Calculated properties

We ran DFT (PBEsol) on polar orthorhombic (Pca21) ZrO2 with Lu on 3.12% of the cation sites and Nb on 3.12% of the cation sites (stress-free, one quasi-random Zr30LuNbO64 cell, uniform polarization reversal with the polar and spacer layers swapping roles) (remark: not checked against measurements) and found that its energy of the polarization-reversed state with respect to the starting state, for a fixed dopant arrangement is 0.0 meV per formula unit and its P$_{sp}$ (half the switching charge along c) is 54.3 μC cm⁻². When the gas-phase ion-pair formation e⁻ + SH(NMe2) → SH⁻ + NMe2⁺ + e⁻ is calculated with r2SCAN-D4//ωB97X-D3(BJ) (remark: not checked against measurements; a ground state's spin is unsure; the ion is taken intact, though it has a lower isomer), the thermochemical reaction threshold ΔE(0 K) is 8.67 eV. We ran hybrid DFT (HSE06) on boron at a substitutional site next to a native silicon interstitial ($\mathrm{B_{Si}}$–$\mathrm{Si_{i}}$) in Si (most stable configuration of each charge state) and found that its minimum principal component of the elastic dipole tensor, charge state -1, Fermi level at the valence band maximum (positive for expansion) is -6.9 eV, its median eigenvalue of P$_{ij}$ for q = -1 and E$_F$ = E$_v$ (positive = lattice expansion) is -6.6 eV and its largest principal elastic dipole component, q = -1, Fermi level referenced to and set at the VBM (positive sign for lattice dilation) is 15.5 eV. We ran hybrid DFT (HSE06) on P21/c monoclinic Hf$_{0.5}$Zr$_{0.5}$O$_2$ with 12.5% La and 6.25% Ce cation-site substitution and 3.12% compensating O-site vacancies (fully relaxed, single Hf$_{13}$Zr$_{13}$La$_4$Ce$_2$O$_{62}$ SQS) and found that its mean strain-clamped static permittivity, electronic plus ionic is 20.6, its ε$_{min}$^S (static, smallest principal value) is 18.1, its intermediate principal static κ at fixed strain is 20.9 and its greatest principal value of the static relative permittivity tensor at zero strain change is 22.8. When O-deficient site (V_O) with added Cl close to the a-Al$_2$O$_3$/a-InGaZnO$_4$ interface (0.2 Å from interface 1 on the amorphous InGaZnO$_4$ side) is calculated with hybrid DFT (HSE06) (remark: one site in one model), the net magnetic moment (spin only) in charge state +1 is 0.00 Bohr magnetons, the nearest-neighbour distance of the Cl atom (Cl–Zn), q = +1 is 2.31 Å and the partial charge of the chlorine atom from intrinsic atomic orbitals, charge state +1 is -0.28 e. We ran r2SCAN on HSE06 geometries on Al on Si's site next to a vacancy of N in β-Si3N4 in P63/m (charge +1, spin 1/2, on the N site with 3 Si at a mean 1.73 Å, about Cs symmetry, nucleus: N with 3 Si at 1.69 to 1.76 Å, 1.69 Å from the atom with the most spin, mean of 2 alike, the higher in isotropic coupling's size of 2 such) (remark: this charge is never the stable one) and found that its ¹⁴N quadrupole coupling constant e²qQ/h is -2.17 MHz and its spin density integrated over the atom's Voronoi cell is 0.031 electrons. We ran LAK with a full core hole on r2SCAN geometries on an O atom (neighbours Ga at 1.81 Å (which has 4 O), In at 2.11 Å (5 O), In at 2.34 Å (5 O); 2.06 Å from the defect) at an O vacancy (charge +2; the missing O was bonded to 1 In, 1 Ga and 1 Zn; nearest metals Zn at 1.7 Å, Ga at 2.0 Å, In at 2.3 Å, Ga at 2.6 Å and Ga at 2.8 Å) in amorphous In-Ga-Zn-O (In:Ga:Zn = 1:3:2) (remark: such values missed their lab check; a learned potential made the glass) and found that its chemical shift of the O K absorption edge onset vs. the same atom with the defect absent is 0.02 eV and its change in oxygen K-edge X-ray absorption centroid energy from that of the same atom without the defect is -0.18 eV. We ran scalar-relativistic LDA on the He–La pair (neutral atoms, isolated) (unrestricted formalism, lowest electronic state obtained) (remark: unlike r2SCAN's) and found that its net unpaired electron count at an internuclear distance of 2.8 Å is 1, its net unpaired electron count at an internuclear distance of 3 Å is 1 and its net unpaired electron count at an internuclear distance of 3.25 Å is 1. When the reaction Al-O + NH3 → Al-NH2 + H-O of one molecule with one Al-O bond in amorphous Zr2Al2O7 (mean over 3 typical bonds) is calculated with r2SCAN+rVV10 (remark: this method missed its lab check on reaction energies; a learned potential made the glass; the search is unsure in glasses with a metal; at some sites the attacked bond doesn't fully break; at some sites it includes a lasting rearrangement of the glass), the reaction energy relative to the gas-phase molecule and the pristine glass (negative = exothermic) is 1.48 eV. When the reaction [C6H4N3]* + Ru(tmm)(CO)3 → [C6H4N3]Ru(tmm)(CO)2* + CO (Ru(tmm)(CO)3 = tricarbonyl(trimethylenemethane)ruthenium) at a full inhibitor layer of benzotriazole (bound by benzotriazole + OH* → C6H4N3* + H2O; 2.1 per nm²) on amorphous SiO$_2$ surface bearing 4.1 OH groups per nm² (surface cell area 1.45 nm², p = 10 Pa) is calculated with transition-state theory on HSE06-D3(BJ)//r2SCAN+rVV10 (remark: not checked against measurements; from a constrained structure, not a true saddle; one patch of a glass that a learned potential made; the slab has a lower form; the true top may be higher; with estimated vibrations), the Arrhenius activation energy for reaction from the adsorbed state (250 °C) is 1.17 eV, the decadic logarithm of the rate coefficient in s⁻¹ for reaction out of the adsorbed state at 250 °C is 0.6 and the log10 γ (γ = reaction probability per collision) at 250 °C is -9.9. We ran rev-vdW-DF2 on the decomposition of the HF adsorbate to F and H adatoms on molybdenum (321) and found that its F–H distance in the transition state, breaking bond is 1.19 Å, its TS imaginary mode frequency with a frozen slab (absolute value) is 1011 cm^-1, its q$_{ads}$(TS), net Bader charge is -0.45 e and its ZPE correction to the forward barrier is -0.14 eV. When the gas-phase dissociative ionization e⁻ + Zr(tBu)Cl3 → ZrCl3⁺ + tBu + 2 e⁻ is calculated with ωB97M-V//ωB97X-D3(BJ) (remark: not checked against measurements), the thermochemical reaction threshold ΔE(0 K) is 10.50 eV. When tantalum replacing one host atom in the outermost plane of the palladium (100) surface is calculated with RPBE on rescaled rev-vdW-DF2 geometries (remark: the same calculation in rev-vdW-DF2 missed its lab check on pure metals), the energy to replace one palladium atom with tantalum using the elemental solids as reservoirs is -1.89 eV and the E$_{segr}$ from a like site at 3.9 Å depth to this site (negative if exothermic) is 1.12 eV. When the reaction CuCl2(PMe3)* → CuCl2(PMe3)(g) at the added Cu atom (originally bonded to 3 Cu) on Cu(111) with an adatom (1.37 nm² cell) is calculated with r2SCAN+rVV10 (remark: not checked against measurements; a ligand lies nearer to the terrace than to the adatom; a state may be metastable), the etch product desorption energy is 3.26 eV. When the gas-phase reaction LaCp2Br → LaCp2 + Br is calculated with PBE0-D3(BJ) (remark: not checked against measurements), the enthalpy of bond dissociation at 298 K is 457.2 kJ mol⁻¹ and the entropy of reaction at 298 K and 1 bar is 107 J/(mol K). We ran LC-ωPBE-D3(BJ)/SMD//B3LYP-D4 on the aqueous Ge–Si oxidation reaction between H$_2$O$_2$ and the GeH(SiH$_3$)(OH)–SiH$_3$ molecular cluster model of SiGe (stepwise oxidative pathway, 1 M etchant, 3 added explicit waters) (remark: this method missed its lab check; the change with temperature is unreliable; ωB97M-V's barriers for Ge and SiGe are far above those from measured etch rates) and found that its log10 k (Eyring, per bond, k in s⁻¹, 80 °C, 1 M etchant) is -6.6.